formula, space group, case, theory, remark, result
W₂MoSi₂, P4/mbm, -, DFT-LDA, -, atomic volume 13.9 A^3/atom
Ag₂CuNTe₄, I-4, -, GGA-PBEsol, -, atomic volume 24.5 A^3/atom
C₂H₈N₄O₃, P2₁/c, 2 GPa, optB86b-vdW, doubtful, directional harmonic mean hole mass ⟨1/m_h*⟩⁻¹ 3.171 m₀
Sr₂GeO₂S₂, C2/m, -, mBJ, doubtful, directional harmonic mean hole mass ⟨1/m_h*⟩⁻¹ 1.429 m₀
Co₂Pd₆Ni, Fmmm, -, EAM (force field), -, atomic volume 13.7 A^3/atom
CdHgZnTe₃, I4mm, 1 GPa, BLYP, -, density of states within about 0.2 eV of the Fermi energy 0.469 states/eV per atom
Cs₂PdF₃Br, Amm2, -, DD-r2SCANH, -, calculated lowest direct bandgap 5.613 eV
Ir8Cu, I4/mmm, -, PET-OMat-S (machine-learned potential), -, elastic stiffness constant C44 185.0 GPa; Poisson's ratio ν_H in the Hill approximation 0.276; isotropic aggregate V_P 4.980 km s⁻¹; transverse wave speed c_T in a polycrystalline solid 2.771 km s⁻¹; elastic-constant Debye temperature T_D 378.3 K